## tetragonal AgMn2FeTe4 (P-4m2)
DFT (r2SCAN) results
largest site-resolved magnetic moment: 4.26 Bohr magnetons
saturation magnetic polarisation Js: 0.24 T
modulus of the electron spin polarization P(EF): 100 %
lowest energy among non-FM spin configurations, referenced to FM: -85.4 meV per magnetic atom

## trigonal RbLuCdF6 (P-3)
hybrid DFT (HSE06) results
calculated Eg^dir: 6.83 eV